Zn_Ga substituent at a Ga dangling-bond site with three N back-bonds near the SiO2/polar-GaN interfaces, 0.6 Å into the GaN from interface 1, the Ga face, (0001), of GaN against SiO2; HISS (remark: one site in one model; shallow levels aren't counted); thermodynamically stable charge state for all Fermi levels in the GaN gap: 0.00 e
RuO2 (P42/mnm), S interstitial defect, under 1 bar of S2, if no compound forms; DFT-r2SCAN (remark: not checked against measurements; run without spin, though r2SCAN would give the crystal moments); log₁₀ solubility of S (S/host atomic ratio) at 100 °C: -44.6; log₁₀ solubility of S (S/host atomic ratio) at 400 °C: -27.2; log₁₀ solubility of S (S/host atomic ratio) at 800 °C: -19.1
Ni2Si (Pnma), vacancy-mediated Ti diffusion, on Ni's site, paired with a vacancy of Ni, axes b < a < c; PBEsol on r²SCAN geometries (remark: the same calculation in r2SCAN missed its lab check); activation energy for diffusion with a frozen-in vacancy concentration: 1.47 eV
the aqueous cleavage of the Si-Ge bond of SiF3-Ge(GeH3)3 (a cluster model of SiGe) by F⁻, 3 further explicit waters, etchant at 1 mol/L, associative path; PBE0-D3(BJ)/SMD//B3LYP-D4 (remark: this method missed its lab check); Gibbs energy change from the separated reactants to the first intermediate (adduct) at 25 °C: -13.6 kJ/mol; free energy of the second transition state (formation of the Si–O bond) relative to the isolated reactants at 25 °C: 9.1 kJ/mol; ΔG(separated reactants → adduct Int2) at 25 °C: -6.4 kJ/mol; relative Gibbs energy of TS3 (Si-Ge scission, 25 °C, separated reactants = 0): 15.4 kJ/mol; relative free energy ΔG of the bond-cleaved intermediate Int3 bearing a new group on the centre at 25 °C (separated reactants taken as zero): -2.1 kJ/mol; ΔG(isolated reactants → H-transfer TS4) at 25 °C: -1.5 kJ/mol
bare Pd(111), C atom (bonded to H and 2 C, and to Pd of the surface) of intact adsorbed hexafluoroacetylacetone (enol), coverage 0.95 per nm²; PBEsol ΔSCF on r²SCAN+rVV10 geometries (remark: not checked against measurements); core-level C 1s binding-energy shift (relative to C bonded to H and 2 C in gaseous Hhfac, after adding the adsorbate-free surface's work function): -2.03 eV
reaction Mo(PhEt)2* → Mo(PhEt)* + PhEt* on Mo(111), PhEt: ethylbenzene; r²SCAN+rVV10//rev-vdW-DF2 (remark: this method puts whole depositions too far uphill; an adsorbate's ring lies on the surface, and has nearly left its metal); energy of reaction with all species adsorbed separately: -3.42 eV
alpha-quartz GeO2, defect pair of substitutional Y on the Ge site and substitutional P on the Ge site, charge 0, atom: P with 4 O at 1.49 to 1.57 Å, part of the defect; PBEsol ΔSCF on r²SCAN geometries (remark: such values missed their lab check, which had only other elements); P 2p core-level shift with respect to P_Ge in the +1 charge state: -1.11 eV
rock-salt MgO with 2 Ga for Mg and 2 Li for Mg in 16 formula units, lowest arrangement found, stress-free, space group P4/mmm; r²SCAN+rVV10 (remark: not checked against measurements); average distance from Mg to its bonded neighbors: 2.086 Å; length of the shortest bond to any magnesium atom: 2.030 Å; Mg-site ECoN: 6; maximum displacement d_max of Mg from its ideal site: 0.06 Å; average distance from Li to its bonded neighbors: 2.151 Å; length of the shortest bond to any lithium atom: 2.081 Å
amorphous indium gallium zinc oxide with an atomic ratio of In:Ga:Zn = 3:1:2, O atom (of those within 4 Å) whose 1s level changes most at an O vacancy (charge +2); LAK with a full core hole on r²SCAN geometries (remark: such values missed their lab check; a learned potential made the glass; some sites aren't minima in HSE06; some sites include a lasting rearrangement of the glass); normalized first moment of the O K-edge absorption spectrum over 528–548 eV (1 eV broadening, calibrated to the measured ZnO peak, 6-site average for O bound to 2 In, 1 Ga and 1 Zn): 538.46 eV; centroid of the O K-edge X-ray absorption spectrum from 528 to 548 eV, broadened by 1 eV, aligned to the experimental peak of ZnO and averaged over the 5 O sites coordinated by 2 In and 2 Zn: 538.24 eV; mean O K-edge centroid energy for O bonded to 3 In (3 sites, 528–548 eV window, 1 eV broadening, calibrated against the experimental ZnO peak): 538.12 eV; normalized first moment of the O K-edge absorption spectrum over 528–548 eV (1 eV broadening, calibrated to the measured ZnO peak, 3-site average for O bound to 1 In, 1 Ga and 1 Zn): 538.32 eV; O K-edge onset shift relative to the same atom without the defect, averaged over 29 sites: -0.12 eV; shift in the O K-edge onset energy relative to the same atom in the defect-free structure, lowest value among 29 sites: -1.57 eV
a-Si3N4 whose surface holds 4.3 F and 4.3 NH per nm², Cl atom (bonded to Al; one of 3 alike) of intact adsorbed AlCl3, coverage 0.86 per nm²; r²SCAN ΔSCF on r²SCAN+rVV10 geometries (remark: its lab check passed, but had no case like this; one small patch, and a learned potential made the glass; the surface is metastable, as it has a lower form); Cl 2p3/2 binding energy (referenced to the vacuum level of the adsorbate-free surface, calibrated to one measured line): 203.71 eV
(V_O + 2H) defect near the interface of Al2O3 with the GaN(0001) substrate, 2.7 Å into the amorphous Al2O3 from interface 1, the Ga face, (0001), of GaN against Al2O3; DFT-HSE06 (remark: one site in one model; this method missed its lab check); thermodynamic charge transition level ε(+2/0) referenced to the GaN valence band maximum: 2.32 eV
diamond-cubic Ge (Fd-3m), defect pair of the vacancy and a substitutional As dopant, net spin 0 μB at charge -1 and 1 μB at charge -2; HISS + one-dimensional multiphonon theory with HSE06 coupling (remark: the spin is unsure; other routes probably dominate; such values missed their lab check badly, and real capture can be far faster); electron-capture cross section of the -1 charge state at 300 K, direct multiphonon process: 4e-20 cm²
Ru(0001) (clean), band of the C-H stretch of CH3 bonded to N (the 5th highest in wavenumber of 7 such; 2 modes per cell) at the reacting site after the step Ta(NMe2)5 → Ta(NMe2)4* + NMe2*, 1.0 nm² cell; DFT-PBEsol (remark: not checked against measurements; another conformer than in r2SCAN+rVV10; the product may have lower forms); IR intensity per cell from the dynamic dipole normal to the surface: 0.3 km/mol
gas-phase protolysis Pt(MeCp)(CH3)Cl2 + HCl → Pt(MeCp)Cl3 + CH4; r²SCAN-D4//ωB97X-D3(BJ) (remark: the same calculation in ωB97M-V missed its lab check on activation energies); singlet TS enthalpy at 298 K with respect to the isolated reactants (step 1 of 2): 144.1 kJ/mol
MgF2 (110) surface, reaction Mg* + 2 F* + 2 H(Me2amd)(g) → Mg vacancy + Mg(Me2amd)2(g) + 2 HF(g) (Me2amd = N,N'-dimethylacetamidinate) at a top Mg atom (originally bonded to 5 F), 1.58 nm² cell; rev-vdW-DF2//r²SCAN+rVV10 (remark: r2SCAN+rVV10 missed its lab check on which materials etch); energy change of the overall reaction per etched atom: 5.71 eV
Pt(111) (clean surface), O atom (in O2; bonded to O, and to 2 Pt of the surface) of reacted O3 (split into O2 (on Pt) and O (on Pt)), coverage 0.94 per nm²; RPBE ΔSCF on r²SCAN+rVV10 geometries (remark: not checked against measurements; other products may be lower); core-level O 1s binding-energy shift (relative to O bonded to 2 O in gaseous O3, after adding the adsorbate-free surface's work function): -10.06 eV